Simulation summary

With revPBE+D3(BJ), we obtain for a nanosheet of tetragonal SnCuO$_2$ (space group P4mm, #99) (3-layer stack) (remark: doubtful) a N(E) within ~0.2 eV of E$_F$ of 0.336 states/eV per atom.
With optB88-vdW, we obtain for monoclinic HfTiGeSi$_3$ (space group C2, #5) a N(E) within ~0.2 eV of E$_F$ of 0.349 states/eV per atom.
With GGA-PBE, we obtain for monoclinic GaAl$_2$ (100) (space group C2/m, #12) (7.0-Å-thick slab) (remark: doubtful) a N(E) within ~0.2 eV of E$_F$ of 0.359 states/eV per atom.
Calculations on the (11-20) surface of PtSeTe (space group P3m1) (5.9 Å film) with GGA-PBE yield a N(E) within ~0.2 eV of E$_F$ of 0.335 states/eV per atom.
With optB86b-vdW, we obtain for monoclinic TiMoGe$_2$Si$_2$ (100) (space group C2, #5) (8.4-Å-thick slab) a N(E) within ~0.2 eV of E$_F$ of 0.562 states/eV per atom.
With PBEsol+D3(BJ), we obtain for the (110) surface of Au (space group Fm-3m) (10.1 Å film) a N(E) within ~0.2 eV of E$_F$ of 0.234 states/eV per atom.
With GGA-PBE, we obtain for hexagonal HfMoN$_2$ (11$\bar{2}$0) (space group P$\bar{6}$m2, #187) (7.5-Å-thick slab) a N(E) within ~0.2 eV of E$_F$ of 0.691 states/eV per atom.
Calculations on trigonal LiMg$_2$ (space group P$\bar{3}$m1, #164) with GGA-PBE yield a N(E) within ~0.2 eV of E$_F$ of 0.432 states/eV per atom.